Computed values

## Ge-I, S(Ge)–Bi(Ge), in its lowest form at each charge
hybrid DFT (HSE06) results
remark: a charge isn't stable at this strain
ΔE_form (+1% strain, uniaxial stress ∥ [110], q = -1, EF at VBM, most stable orientation): -140 meV